When ordered InTe0.125S0.125Se0.75 (space group #8) is calculated with PET-MAD-S 1.6+D3(BJ) (machine-learned potential), the cell volume per atom is 29.6 Å³/atom. We ran DFT (PBE) on ordered ScTa0.5Nb0.5Se3 (space group #146) and found that its computed E_gap is 0.00 eV. When InBAs2 (space group #156) (using the InBP2 cell parameters) is calculated with DFT (PBEsol), the density of states N(E) averaged over approximately EF ± 0.2 eV is 0.217 states/eV per atom and the mean magnitude of the group velocity on the Fermi surface is 4.840 10⁵ m/s. When CsTlTiF6 (space group #156) is calculated with DFT (PBE) (remark: doubtful), the electron band mass is 7.40 m0. When Cd3SiGe2N6 (space group C2/m) is calculated with DFT-LDA, the computed E_gap is 0.84 eV. When Na2S (space group #194) (external pressure of 4 GPa) is calculated with WC, the hole effective mass (harmonic mean over directions) is 0.541 m0. We ran rev-vdW-DF2 on Nb2Si4C5 (space group #166) (remark: doubtful: it includes the strain energy of another functional's geometry) and found that its E_form is -0.06 eV atom⁻¹. We ran DFT (PBE) on HfNbC2 (space group #123) and found that its density of states N(E) averaged over approximately EF ± 0.2 eV is 0.304 states/eV per atom, its mean magnitude of the group velocity on the Fermi surface is 6.931 10⁵ m/s, its G_Hill is 200.7 GPa, its Hill-averaged Young's modulus is 481.5 GPa, its c11 is 519.2 GPa and its c12 is 165.5 GPa. We ran r2SCAN meta-GGA on CsCl-type CoSi (space group Pm-3m) and found that its density of states N(E) averaged over approximately EF ± 0.2 eV is 0.367 states/eV per atom, its mean magnitude of the group velocity on the Fermi surface is 3.757 10⁵ m/s, its spin polarization ratio near the Fermi energy is -48.02 % and its highest spin magnetic moment among all atomic sites is 0.965 Bohr magnetons. We ran PET-OMat-S (machine-learned potential) on MnPd2Sb (space group #123) (P4/mmm-type order, 67% pairs of dissimilar atoms) and found that its relative energy E_rel (reference: Fm-3m ordering) is 39.28 meV per atom. When Sc5AlN6 (space group #187) is calculated with DFT (PBEsol), the theoretical density is 3.676 g/cm3, the mean nearest-neighbour distance is 2.098 angstrom, the a-axis length is 3.647 angstrom, the lattice parameter c is 13.17 angstrom and the avg. NN distance at the Sc site (4 neighbors) is 2.126 angstrom. When ordered In0.5Al0.5Sb (space group #115) (under uniaxial strain of -1% in the [100] direction) is calculated with PET-MAD-S 1.6 (machine-learned potential), the cell volume per atom is 32.0 Å³/atom. When rock-salt LiBr (space group #225) is calculated with r²SCAN+rVV10, the computed Eg (direct) is 5.912 eV. When it is measured, the band gap is 7.6 eV (rock salt, mostly low-temperature values). When hcp Zn (space group #194) is calculated with DFT (PBEsol), the a-axis length is 2.614 angstrom, the lattice parameter c is 4.790 angstrom, the theoretical density is 7.663 g/cm3, the mean nearest-neighbour distance is 2.614 angstrom, the minimum first-shell distance around Zn is 2.614 angstrom and the distance from Zn to its farthest first-shell neighbor is 2.831 angstrom. When it is measured, a = 2.665, c = 4.947 Å (293 K) and the density is 7.14 g/cm³ (hexagonal close-packed). We ran DFT (PBE) on BiFe2AlO6 (space group R3) (-1.6% biaxial strain in the (0001) plane) and found that its a-axis length is 5.173 angstrom, its lattice parameter c is 14.38 angstrom, its theoretical density is 6.629 g/cm3, its mean nearest-neighbour distance is 1.970 angstrom, its minimum first-shell distance around Al is 1.946 angstrom and its distance from Al to its farthest first-shell neighbor is 1.947 angstrom. We ran r2SCAN meta-GGA on BaSrTi2O6 (space group Amm2) (on the lattice of BaSrZr2O6) and found that its hole effective mass (harmonic mean over directions) is 1.458 m0.